Q: What does r²SCAN give for Mg3Ni [P42/mnm]?
A: The formation energy is -0.06 eV/atom.

Q: What does r²SCAN give for orthorhombic BaNiCuAl₅ [Imm2]?
A: The quadrupole coupling size (Ni) is 5.50 MHz, the highest NQR line (Ni) is 2.88 MHz, the field gradient Vzz (Cu) is 0.41 ×10²¹ V/m², the field gradient's asymmetry (Cu) is 0.70, the quadrupole coupling size (Cu) is 2.16 MHz and the highest NQR line (Cu) is 1.17 MHz.